HSE06 + spin-orbit coupling gives holes in the valence band of AgNO3 phase II a highest power factor over relaxation time (600 K) of 8.5 ×10¹⁰ W/(m K² s) and a highest power factor over relaxation time (900 K) of 9.9 ×10¹⁰ W/(m K² s). r2SCAN + spin-orbit coupling predicts that tetragonal intermetallic CrCuAl2 (P4/mmm, #123) has a magnetic anisotropy constant of 0.093 MJ/m³ and a magnetic anisotropy energy of 0.032 meV per magnetic atom. DFT (r2SCAN) predicts that monoclinic CuTl2AsO4 (P21, #4) has a switching barrier upper bound of 50.7 meV/atom, a polar well depth upper bound of 33.2 meV/atom and a non-polar reference's energy above the crystal of 33.5 meV/atom. r2SCAN shifted to the HSE06 gap gives monoclinic rubidium chromium fluoride (Rb2CrF8) (C2/m, #12) a calculated onset above band gap of 0.13 eV and an efficiency of an ideal solar cell 0.5 μm thick by direct absorption of 6.5 %. DFT (r2SCAN) predicts that the 197Au Mössbauer spectrum of Sr3Au2In4 (C2/m) has a quadrupole splitting (Au) of 4.07 mm/s, a field gradient Vzz (Au) of 38.3 ×10²¹ V/m² and a field gradient's asymmetry (Au) of 0.09. DFT (r2SCAN) predicts that tetragonal intermetallic FeNi3Zn2 (P4/mmm, #123) has a universal anisotropy index of 2.8. DFT (r2SCAN) predicts that triclinic Al2MnSeS3 (P1, #1) has a rms displacement at 298 K (Mn, a) of 0.110 Å, a rms displacement at 298 K (Mn, b) of 0.106 Å, a rms displacement at 298 K (Mn, c) of 0.117 Å, a rms displacement at 298 K (Al, a) of 0.101 Å, a rms displacement at 298 K (Al, b) of 0.101 Å and a rms displacement at 298 K (Al, c) of 0.096 Å. r2SCAN+rVV10 predicts that orthorhombic cesium cerium selenide (CsCe2Se6) (Immm, #71) has a mean Bader charge (Cs) of 0.80 e, a mean Bader charge (Ce) of 1.82 e and a mean Bader charge (Se) of -0.74 e. DFT (r2SCAN) predicts that tetragonal intermetallic V3Mn2Ru (P4/mmm, #123) has a lowest plasmon of 11.77 eV and a width of hyperbolic range of 0.00 eV. r2SCAN shifted to the HSE06 gap gives LaRhIrO6 (P-31c) a direct absorption at 589 nm of 18 per μm. hybrid DFT (HSE06) predicts that a Te-on-Ge antisite (TeGe) in rhombohedral ordered GeTe0.5Se0.5 (R3m, #160) (site 3a: 0 0 0.17) has a transition level above valence band (0/-2) of 0.27 eV and a transition level below conduction band (0/-2) of 0.18 eV. r2SCAN + spin-orbit coupling gives hexagonal intermetallic Ti6CrSn2 (P-62m, #189) an orbital moments (spins along [210], Cr) of -0.013 μB and an orbital moments (spins along b, Cr) of -0.013 μB. r2SCAN + spin-orbit coupling gives tetragonal intermetallic TiTa2Mn3 (P4/mmm, #123) a magnetic anisotropy constant of -0.075 MJ/m³ and a magnetic anisotropy energy of -0.013 meV per magnetic atom. hybrid DFT (HSE06) gives cubic rubidium lanthanum osmium oxide (Rb2LaOsO6) (Fm-3m, #225) a sizes of the largest moments within atomic spheres (Os) of 0.51 μB. r2SCAN + spin-orbit coupling predicts that monoclinic intermetallic MnCu5 (C2/m, #12) has a magnetic anisotropy constant of 0.073 MJ/m³, a magnetic anisotropy energy of 0.033 meV per magnetic atom, a magnetic anisotropy field of 0.28 T, a magnetic hardness parameter of 0.46 and a bound on the energy product of 84 kJ/m³. DFT (r2SCAN) predicts that tetragonal copper silicide (Cu8Si) (I4/mmm, #139) has a width of hyperbolic range of 0.00 eV. r2SCAN+rVV10 with HSE06 band edges gives Cl on O's site in Ba3Sb2O (Pbam) (in the growth that favours it most) (remark: further charges may be stable) a formation energy with Fermi level at valence band top (charge +1) of -0.35 eV. r2SCAN+rVV10 gives Sr4AuBi2Sb2 (C2/m) a quadrupole coupling size (Au) of 787 MHz and a highest NQR line (Au) of 396 MHz. r2SCAN with HSE06 band edges gives a Sn atom occupying a Bi lattice site (SnBi) in rhombohedral Bi6SeO12 (R-3, #148) a transition level below conduction band (0/-1) of 0.15 eV. r2SCAN with HSE06 band edges predicts that a Hf vacancy (VHf) in rhombohedral calcium hafnium oxide (Ca2Hf7O16) (R-3, #148) (18f (0.0, 0.37, 0.89), growth conditions giving the lowest defect formation energy) has a formation energy with Fermi level at valence band top (charge +4) of 4.11 eV and a formation energy with Fermi level at valence band top (charge +1) of 4.50 eV. DFT (r2SCAN) predicts that Bi2Ir2O7 (Fd-3m) has a quadrupole coupling size (Ir) of 266 MHz and a highest NQR line (Ir) of 133 MHz. DFT (r2SCAN) predicts that trigonal intermetallic Ba3Pt2 (P-3m1, #164) has a field gradient Vzz (Pt) of -6.81 ×10²¹ V/m² and a field gradient's asymmetry (Pt) of 0.00. r2SCAN+rVV10 gives a Pb2ZrTiO6(100) (I4mm) [perovskite (110)]/SrBiO3(010) (P21/c) stack a work of separation of 1.92 J/m² and an interface dipole of -0.48 eV. r2SCAN+rVV10 predicts that triclinic FeO7S (P-1, #2) has a net moment of 0.22 μB per atom. r2SCAN+rVV10 with HSE06 band edges predicts that Pbca ZnAs(001) on Pnna BiTaO4(010) has a valence offset (film less substrate) of 1.60 eV and a conduction offset (film less substrate) of -1.62 eV. DFT (r2SCAN) gives the 193Ir Mössbauer spectrum of NbIrAl2 (P4/mmm) a quadrupole splitting (Ir) of 1.58 mm/s, a field gradient Vzz (Ir) of 10.3 ×10²¹ V/m² and a field gradient's asymmetry (Ir) of 0.00. GW (G₀W₀@r2SCAN) gives Cu4P3Se4 (P-1) a calculated least direct gap of 1.86 eV, a calculated band gap with spin-orbit coupling of 1.62 eV and a calculated least direct gap with spin-orbit coupling of 1.86 eV. DFT (r2SCAN) predicts that recoil-free γ-ray resonance absorption by iridium-193 in orthorhombic intermetallic La6IrIn3 (Pnnm, #58) has a quadrupole splitting (Ir) of -6.29 mm/s, a field gradient Vzz (Ir) of -39.8 ×10²¹ V/m² and a field gradient's asymmetry (Ir) of 0.39. r2SCAN with HSE06 band edges predicts that interstitial Al in Al4SiO8 (C2/m) has a transition level above valence band (+3/+1) of 3.17 eV and a transition level below conduction band (+3/+1) of 3.46 eV. r2SCAN with HSE06 band edges gives Cu on Nb's site in CuNb3O8 (P21/c) (site 4e at 0.25 0.75 0.42, in the growth that favours it most) (remark: further charges may be stable) a formation energy with Fermi level at valence band top (charge -3) of 2.00 eV and a formation energy with Fermi level at valence band top (charge -4) of 3.00 eV. DFT (r2SCAN) predicts that the 193Ir Mössbauer spectrum of Sc3Ni8Ir (R3m) has a quadrupole splitting (Ir) of 0.04 mm/s, a field gradient Vzz (Ir) of 0.28 ×10²¹ V/m² and a field gradient's asymmetry (Ir) of 0.00. r2SCAN with HSE06 band edges gives Cl on O's site in K2CdO2 (Pbcn) (in the growth that favours it most) a formation energy with Fermi level in mid gap of 0.70 eV.